Simulation summary

PoGa2S4 (I4/m) was studied in DFT-PBEsol, where its hole effective mass m<sub>h</sub>* harmonically averaged over directions equals 0.743 m_0, its Voigt–Reuss–Hill shear modulus equals 20.60 GPa, its E<sub>VRH</sub> equals 46.65 GPa, its C11 equals 51.78 GPa, its C12 equals -11.88 GPa and its C13 equals 9.30 GPa.